hydroxylated wz-ZnO(0001) (5.6 μ-OH nm⁻²), Sn atom (in C5H15N2Sn; bonded to 2 N and C, and to 2 O of the surface) of the adsorbed product of the step O-H* + SnMe(NMe2)3 → O-SnMe(NMe2)2* + HNMe2, coverage 0.92 per nm² by PBEsol ΔSCF on r2SCAN+rVV10 geometries (remark: its lab check passed, but had no case like this; the slab has an unscreened polarization field; the slab's own field lowers the top's lines by roughly 0.2 eV against the substrate's; its calibration, in a metal, may not carry over; the product may have lower forms) -> Sn 3d5/2 BE (vs. E_vac of the adsorbate-free surface, one-point calibration to experiment) 488.99 eV
SnO2(110) (rutile, clean surface), surface Sn atom (bonded to 5 O, and to O of the adsorbate; 1.5 Å below the adsorbate-free surface's top heavy atom; one of 2 alike) beside reacted acetic acid (split into C2H3O2 (on Sn) and H (on O)), coverage 0.78 per nm² by PBEsol ΔSCF on r2SCAN+rVV10 geometries (remark: its lab check passed, but had no case like this; its calibration, in a metal, may not carry over; other products may be lower) -> Sn 3d5/2 BE (vs. E_vac of the adsorbate-free surface, one-point calibration to experiment) 492.92 eV